First-principles data

formula & symmetry & functional & remark & magnetization M [μB per atom] \\
\hline
V$_5$Ge$_3$ & I4/mcm, tetragonal & r2SCAN-L & - & 0.00 \\
HgGdCsSe$_3$ & Cmcm, orthorhombic & B3LYP & in its own antiferromagnetic order & 0.00 \\